First-principles data

formula	space group	functional	remark	formation energy referenced to the P4/mmm phases of TiNi$_6$Ga and TiNi$_6$Al [meV per atom]
Ti2Ni12AlGa	I4/mmm	OFR2	doubtful: it includes the strain energy of another functional's geometry	0.484